Calculated properties

Calculations on SnS$_2$ in Pnnm, #58 with SCAN yield a V/N of 26.1 Å^3/atom.
With rev-vdW-DF2, we obtain for RhZnSn in F-43m, #216 a V/N of 18.9 Å^3/atom.
Calculations on MoCu$_4$Al$_3$ in P4/mmm, #123 with r2SCAN+rVV10 yield a V/N of 13.0 Å^3/atom.
With r2SCAN+rVV10, we obtain for Tl$_2$HSeBr in P2$_1$/m, #11 (+1.2% biaxial strain in the (001) plane) a V/N of 27.2 Å^3/atom.
With DFT-r2SCAN, we obtain for WNb$_2$ in P-1, #2 a V/N of 17.2 Å^3/atom.
Calculations on In$_5$P$_3$S$_3$ in Pmm2, #25 with DFT-PBEsol yield a V/N of 26.2 Å^3/atom.
Calculations on GaB4N3P2 in Cm with DFT-r2SCAN yield a V/N of 9.4 Å^3/atom.
With DFT-r2SCAN, we obtain for Cu$_2$HgSnS$_4$ in I-42m, #121 (+1% uniaxial strain along [110]) a V/N of 21.4 Å^3/atom.